First-principles data

When a surface Co atom (bonded to 9 Co, and to O of the adsorbate; 0.1 Å above the adsorbate-free surface's top heavy atom; one of 2 alike) beside the adsorbed product of the step OH* → O* + H* (earlier: OH is adsorbed alone) on bare Co(0001) surface (coverage 1.19 per nm²) is calculated with PBEsol ΔSCF on r2SCAN+rVV10 geometries (remark: the product may have lower forms; about the mean of a spin-split line), the core-level Co 2p3/2 binding-energy shift (relative to the substrate's own line) is 0.01 eV.
When a Cd-for-B substitution in c-BAs is calculated with r2SCAN with HSE06 band edges (remark: not converged with the cell's size; this method missed its lab check on levels), the zero phonon line (electron capture at charge 0) is 1.18 eV, the relaxation energy (electron capture at charge 0) is 0.12 eV, the mean phonon energy (electron capture at charge 0) is 70 meV, the lower bound on the Huang Rhys factor (electron capture at charge 0) is 1.7, the classical barrier to nonradiative capture (electron capture at charge 0) is 2.44 eV and the emission width at 300 K (electron capture at charge 0) is 0.23 eV.
When a Si atom (bonded to 4 Si at 2.34 to 2.36 Å; 3.9 Å from the defect's centre; 3.4 Å into the Si from the interface) at a Si vacancy (charge 0; 3.4 Å into the Si from the interface) in a stack of coherent epitaxial Si0.5Ge0.5 film on Si(001) is calculated with PBEsol ΔSCF on HSE06 geometries (remark: atoms' shifts narrowly missed their lab check; one small model of the interface; the frozen core made Si's shifts 12% too large in test molecules), the core-level Si 2p binding-energy shift (relative to the same atom without the defect) is -0.17 eV, the initial-state part of the Si 2p shift (relative to the same atom without the defect) is -0.11 eV and the final-state (screening) part of the Si 2p shift (relative to the same atom without the defect) is -0.06 eV.
We ran RPBE ΔSCF on r2SCAN+rVV10 geometries on a surface Rh atom (bonded to 9 Rh, and to N and Al of the adsorbate; 0.2 Å above the adsorbate-free surface's top heavy atom; one of 3 alike) beside intact adsorbed Al(NMe2)3 on bare Rh(111) surface (coverage 1.01 per nm²) (remark: its lab check passed, but had no case like this) and found that its core-level Rh 3d5/2 binding energy (from the Fermi level, calibrated to one measured line) is 307.11 eV and its core-level Rh 3d5/2 binding-energy shift (relative to the substrate's own line) is -0.11 eV.
When a near-interface O vacancy with added NH, for a-Al2O3 on a-InGaZnO4 (0.2 Å into the amorphous InGaZnO4 from interface 1) is calculated with HISS (remark: one site in one model; a lower structure may be missing; the passivant doesn't stay bonded at the defect; includes a wider rearrangement of the stack; an unsure charge correction; not checked against measurements), the binding energy (positive if bound) relative to a free NH radical (Fermi level at the VBM of amorphous InGaZnO4) is 10.81 eV and the binding energy (positive if bound) relative to a free NH radical (Fermi level at mid-gap of amorphous InGaZnO4) is 3.75 eV.
When a Li-for-Al substitution in α-Al2O3 (net spin 1 μB at charge -1 and 0 μB at charge -2) is calculated with r2SCAN (remark: less sure for a partly filled level; this method missed its lab check), the transition level above valence band (-1/-2) is 0.85 eV and the transition level below conduction band (-1/-2) is 6.30 eV.
We ran TASK on r2SCAN geometries on cubic SrTiO3 (Pm-3m) with Ce/(Ce+Ti) = 12.5% (2.1×10²¹ cm⁻³) (periodic array of neutral dopants, at the undoped r2SCAN lattice, no spin-orbit coupling) (remark: not checked against measurements; forms that distort the whole host were lower) and found that its shift on doping of the lowest level into which the conduction band edge splits is 0.091 eV, its spectral weight of the lowest level into which the conduction band edge splits is 62 %, its shift on doping of the second-lowest level into which the conduction band edge splits is 0.708 eV and its spectral weight of the second-lowest level into which the conduction band edge splits is 33 %.
We ran r2SCAN on Mg on the Mo site at the coincidence interface between tetragonal MoSi2(110) and Ti-terminated TiN(111) (substituting on the most compressed Mo site, one solute atom per 0.71 nm², matched at 4:9 surface cells, rotated by 0.1°, TiN strained by 0.9% and 0.6%) (remark: not checked against measurements; an idealized interface, with no sites tried inside the TiN) and found that its segregation energy from a substitutional site in bulk MoSi2 (negative if bound) is 0.05 eV.
When the band of the symmetric Ru-O stretch of O bonded to Pt and Ru (one mode per cell) at the reacting site after the step RuO4 → RuO3* + O* on pristine Pt(111) (1.1 nm² cell) is calculated with r2SCAN+rVV10 (remark: the product may have lower forms), the mean length of the stretching bonds is 1.783 Å and the Cartesian force constant between the bond's two atoms (along the bond) is 24.4 eV/Å².
We ran ωB97M-V/SMD//B3LYP-D4 on the first intermediate in the aqueous cleavage of the In-As bond of In(OH)2(H2O)-AsH2 (a cluster model of InAs) by HF (4 further explicit waters, etchant at 1 mol/L, a path on which the metal first binds the new group; at this point: with the bond whole and a new group other than water on the metal) and found that its In-As Wiberg bond order (bond to the leaving group) is 0.95, its intrinsic atomic orbital charge on the central In is 1.29 e, its intrinsic atomic orbital charge on the leaving As is -0.16 e and its In-F Wiberg bond order (new bond) is 0.14.
When a surface Ga atom (bonded to 3 As, and to P of the adsorbate; 0.6 Å below the adsorbate-free surface's top heavy atom) beside intact adsorbed PH3 on bare In0.5Ga0.5As(110) (coverage 0.69 per nm²) is calculated with r2SCAN ΔSCF on r2SCAN+rVV10 geometries (remark: its lab check passed, but had no case like this; the alloy is an ordered stand-in), the core-level Ga 2p3/2 binding-energy shift (relative to the substrate's own line) is 0.07 eV, the initial-state part of the Ga 2p3/2 shift (relative to the substrate's own line) is -0.10 eV and the final-state (screening) part of the Ga 2p3/2 shift (relative to the substrate's own line) is 0.17 eV.
We ran PBEsol ΔSCF on r2SCAN+rVV10 geometries on a Cl atom (bonded to Hf, and to Ta of the surface; one of 2 alike) of intact adsorbed HfCl4 on bare Ta(110) surface (coverage 0.81 per nm²) (remark: not checked against measurements; partly dissociated, with a bond stretched by over 18%) and found that its core-level Cl 2p3/2 binding-energy shift (relative to Cl bonded to Hf in gaseous HfCl4, after adding the adsorbate-free surface's work function) is -1.90 eV.
When polar orthorhombic (Pca21) Hf0.5Zr0.5O2 with Gd on 12.5% of the cation sites and compensating vacancies on 3.12% of the O sites (clamped to the polar phase's (111) plane at -2% biaxial strain, in its own lowest orientation, one quasi-random Hf14Zr14Gd4O62 cell) is calculated with r2SCAN+rVV10, the effective coordination number of Gd is 6.9, the mean bond length of Gd is 2.312 Å, the effective coordination number of Hf is 6.5, the mean bond length of Hf is 2.113 Å, the effective coordination number of Zr is 6.6 and the mean bond length of Zr is 2.135 Å.
We ran r2SCAN on the substitutional Ru-Ru pair on Mo sites in Mo in Im-3m, #229 (108-site supercell, 4.44 Å apart, on lattice sites 4.46 Å apart, sharing 2 host neighbours) and found that its change in the relaxation volume on pairing is 0.1 Å³, its largest displacement of a host atom is 0.05 Å, its Bader charge of Ru is -0.83 e, its shortest Ru-Mo distance is 2.74 Å and its displacement of Ru off the lattice site is 0.01 Å.
We ran HSE06-D3(BJ)//r2SCAN+rVV10 on the reaction Cu(OiPr)* + Cl* → Cu vacancy + CuCl(OiPr)(g) at a top Cu atom (originally bonded to 4 Cl) on CuCl2(001) slab (1.67 nm² cell) (remark: not checked against measurements; a lower magnetic state may exist; its electronic state is in doubt) and found that its desorption energy of the etch product is 3.63 eV.
We ran r2SCAN on As interstitial at the 30° Shockley partial dislocation in Si in Fd-3m, #227 (Burgers vector 1/6⟨112⟩, line along ⟨110⟩, glide plane (111), core structure: glide set, with its core atoms paired along the line, one defect per 15.4 Å of line) (remark: this method missed its lab check) and found that its binding energy to the dislocation (positive if they attract, Fermi level 0.14 eV above the valence band) is 2.02 eV and its binding energy to the dislocation (positive if they attract, Fermi level 0.73 eV above the valence band) is 2.12 eV.
When a defect pair of a Ga-for-In substitution and a Mo-for-In substitution in c-In2O3 (charge +1, spin 1, on the In site with 6 O at a mean 2.18 Å and the In site with 6 O at a mean 2.19 Å, about C1 symmetry) is calculated with DD-PBE0 on HSE06 geometries, the net spin on all the Ga atoms is 0.01 electrons, the net spin on all the In atoms is 0.06 electrons, the net spin on all the Mo atoms is 1.62 electrons and the net spin on all the O atoms is 0.31 electrons.
We ran DD-PBE0 on HSE06 geometries on a defect pair of a Ga-for-Al substitution and a Zn-for-Al substitution in AlN (charge 0, spin 1/2, about Cs symmetry, nucleus: Al with 4 N at 1.87 to 1.90 Å, 1.9 Å from the atom with the most spin, mean of 2 alike) (remark: the isotropic part lacks core polarization) and found that its isotropic ²⁷Al hyperfine coupling a is -23.3 MHz and its axial ²⁷Al hyperfine coupling b (A∥ = a + 2b) is 1.06 MHz.
We ran r2SCAN+rVV10 on one Ag adatom on free-standing monolayer h-BN with a tetravacancy (one N and its three neighbours removed) whose 6 rim atoms each hold one H (where it lands) and found that its shortest Ag-H distance is 2.64 Å.
When Sb on Bi's site in free-standing monolayer BiOCl is calculated with rev-vdW-DF2, the most stable charge with Fermi level in mid gap is 0.00 e.
We ran r2SCAN on brittle cleavage along a (100) sheet of C solutes occupying N lattice sites in TiN in Fm-3m, #225 (2.79 C per nm² or 1 per 4 primitive cells of the plane, neutral cell, cut between atomic planes 2.12 Å apart, with Ti and N outermost on both sides) and found that its traction (at a rigid opening of 2.2 Å) is 2.62 GPa.
When the gas-phase ligand exchange Ni(EtCp)2 + Al(CH3)3 → Ni(EtCp)(CH3) + Al(EtCp)(CH3)2 is calculated with PBE0-D3(BJ)//ωB97X-D3(BJ) (remark: not checked against measurements), the transition-state enthalpy at 298 K (relative to the separated reactants, triplet path, step 1 of 2) is 22.1 kJ/mol.
When an In atom (bonded to 5 O; 3.11 Å from the defect) at an O vacancy holding one H (charge +1; as H on metal; the missing O was bonded to 2 Ga and 1 Zn; nearest metals Ga at 1.7 Å, Zn at 2.1 Å, Ga at 2.8 Å, Zn at 2.9 Å and In at 3.4 Å) in amorphous In-Ga-Zn oxide (In:Ga:Zn = 2:1:2) is calculated with LAK on r2SCAN geometries (remark: such values missed their lab check, which had only other elements; a learned potential made the glass; includes a lasting rearrangement of the glass), the quadrupole coupling C_Q of ¹¹⁵In is -137 MHz.
We ran r2SCAN on HSE06 geometries on a defect pair of a Cl-for-O substitution and a Nb-for-Zr substitution in m-ZrO2 (charge +1, spin 1/2, on the O site with 3 Zr at a mean 2.09 Å, about C1 symmetry, nucleus: Nb with 6 O at 2.03 to 2.20 Å and 1 Cl at 2.37 Å, part of the defect and with the most spin) (remark: transition-metal guests' couplings missed their lab check; much of the isotropic part may be the PAW potential's error; the PAW potential put a test molecule's isotropic part far off; the orbital term is left out, and may be large; in a test radical the isotropic part was over 25% off the all-electron value) and found that its isotropic ⁹³Nb hyperfine coupling a is -264 MHz.
We ran rev-vdW-DF2 with HSE06 band edges on Sc on Bi's site in rhombohedral Bi2Se3 in R-3m (with the pure elements as reservoirs) (remark: not checked against measurements) and found that its formation energy with Fermi level in mid gap is -3.20 eV and its most stable charge with Fermi level in mid gap is 0.00 e.
We ran r2SCAN on an O atom (bonded to 3 Ga; to 2 Ga without the defect; 3.25 Å from the defect) at interstitial H (charge +1; as a hydroxyl; nearest metals Ga at 2.4 Å, Zn at 2.5 Å, Ga at 3.0 Å, Ga at 3.1 Å and Ga at 3.2 Å) in a-GaZnO (Ga:Zn = 5:1) (remark: not checked against measurements; a learned potential made the glass; without the cell's charged background, about 0.2 eV higher per unit of positive charge; with the core hole its sign may differ) and found that its initial-state O 1s binding-energy shift (relative to its element's mean in the defect-free film) is 0.50 eV and its initial-state O 1s binding-energy shift (relative to the same atom without the defect) is 0.94 eV.
We ran B3LYP-D4/C-PCM on the first transition state in the aqueous cleavage of the Ge-O bond of Ge(OH)3-OSiH3 (a cluster model of SiGe's oxide) by H3PO4 (2 further explicit waters, etchant at 1 mol/L, associative path; at this point: Ge-O forms) and found that its Ge-O distance (bond to the leaving group) is 1.782 Å, its magnitude of the imaginary frequency is 66 cm-1, its Ge-O distance (forming bond) is 2.559 Å and its angle between the forming bond and the bond to the leaving group is 176 degrees.
When an In atom (bonded to 6 O; 3.91 Å from the defect) at interstitial H (charge -1; as H on metal; nearest metals In at 1.8 Å, In at 1.9 Å, Ga at 2.8 Å, In at 3.1 Å and In at 3.4 Å) in amorphous In-Ga oxide (In:Ga = 3:1) is calculated with LAK on r2SCAN geometries (remark: such values missed their lab check, which had only other elements; a learned potential made the glass; usually not the lowest form at this charge), the quadrupole coupling C_Q of ¹¹⁵In is 207 MHz.
We ran optB86b-vdW on r2SCAN geometries on Ga migration by the vacancy mechanism in Ti2N in P42/mnm (on Ti's site, paired with a vacancy of Ti) (remark: the same calculation in r2SCAN missed its lab check) and found that its activation energy of diffusion at a fixed vacancy concentration is 1.80 eV.
We ran rev-vdW-DF2 on an ordered monolayer of the amine C12H27N (R-NH2 → RNH2*, R = dodecyl) on clean aluminum (111) surface (3.63 molecules per nm², 1 per cell) (remark: not checked against measurements) and found that its work function of the uncoated surface is 4.27 eV.
When interstitial W in wurtzite GaN in P63mc (charge +1, spin 1/2, about Cs symmetry, nucleus: Ga with 4 N at 1.89 to 1.98 Å and 1 W at 2.71 Å, 2.71 Å from the atom with the most spin) is calculated with r2SCAN on HSE06 geometries (remark: the sign means little, as η is near 1), the quadrupole coupling eQVzz/h of ⁶⁹Ga is -25.5 MHz.
When Ga on C's site in 4H-SiC in P63mc (4H polytype, hexagonal (h) C site, neutral, 1 unpaired electron, 1e20 defects/cm³, averaged over directions) is calculated with PBEsol (partly with r2SCAN force constants) + T-matrix and Boltzmann transport (remark: the same calculation in r2SCAN missed its lab check; leaves out scattering by the defect's spin or reorientation; rough, as its electronic state depends on the k-points; sensitive to a small gap between the defect's levels), the lattice thermal conductivity at 300 K (with only the defect's mass change) is 198 W/(m K) and the lattice thermal conductivity at 300 K (with only the defect's force-constant change) is 149 W/(m K).